Simulation summary

monoclinic HfZr₃O₈ (Pm) / hybrid DFT (HSE06) (remark: doubtful: it includes the strain energy of another functional's geometry) / excess enthalpy over a mechanical mixture of Pnma HfO₂ and Pnma ZrO₂ 0.413 meV/atom